Cs2Rh2SeS3 [Cm]; HSE (remark: doubtful); hole effective mass (harmonic mean over directions): 0.963 m_0
orthorhombic W3S2Te2Se2 [No. 44]; r²SCAN+rVV10 (remark: doubtful: the gap is so narrow that the bands may be inverted); hole effective mass (harmonic mean over directions): 0.661 m_0
BaPb2SrO4 [Cmmm]; GGA-PBEsol (remark: doubtful); hole effective mass (harmonic mean over directions): 0.120 m_0
tetragonal Na3BrI2 [No. 139]; r²SCAN-L; hole effective mass (harmonic mean over directions): 1.020 m_0